First-principles data

Selenium incorporated on the nitrogen sublattice in wurtzite GaN in P6₃mc, no. 186 (with the pure elements as reservoirs) was studied in rev-vdW-DF2 with HSE06 band edges (remark: not converged with the cell's size; not checked against measurements), where its defect formation energy E^f for a mid-gap Fermi level equals 2.03 eV and its stable charge state q at midgap EF equals 1 e.
Within rev-vdW-DF2 with HSE06 band edges, silicon in an interstitial position in cubic ordered In₀.₇₅Al₀.₂₅As in P4̄3m, no. 215 (an ordered alloy, with the pure elements as reservoirs) (remark: a lower state may be missing; not checked against measurements) is found to have a defect formation energy E^f for a mid-gap Fermi level of 2.39 eV and a stable charge state q at midgap EF of 2 e.
Within HSE, tantalum in an interstitial position in tetragonal rutile SnO₂ (with the pure elements as reservoirs) (remark: a lower state may be missing; an unsure finite-size correction; a hybrid suits this metal reservoir poorly; not checked against measurements) is found to have a defect formation energy E^f for a mid-gap Fermi level of -3.94 eV, a stable charge state q at midgap EF of 5 e and a formation energy E_f of the defect with charge +5 for a Fermi level at the top of the valence band of -11.10 eV.
Within HSE, cobalt in an interstitial position in zinc-blende AlP in F4̄3m, no. 216 (with the pure elements as reservoirs) (remark: a lower state may be missing; a hybrid suits this metal reservoir poorly; not checked against measurements) is found to have a defect formation energy E^f for a mid-gap Fermi level of 0.62 eV, a stable charge state q at midgap EF of 1 e, a formation energy E_f of the defect with charge +2 for a Fermi level at the top of the valence band of -0.57 eV, a formation energy E_f of the defect with charge +1 for a Fermi level at the top of the valence band of -0.53 eV and a formation energy E_f of the defect with charge 0 for a Fermi level at the top of the valence band of 1.62 eV.